Task: estimate the r2SCAN result for Ta4AlW5 (P4/mmm) (-2.4% biaxial strain in the (100) plane).
Answer: N(E) within ~0.2 eV of EF 0.637 states/eV per atom, total energy per atom referenced to zero strain 23.88 meV per atom and average in-plane stress (tensile positive) -10.21 GPa

Q: What does PBEsol give for RhAl2Cu2 (P4/m) (-1.5% biaxial strain in the (001) plane, other dimensions held)?
A: The N(E) within ~0.2 eV of EF is 0.401 states/eV per atom.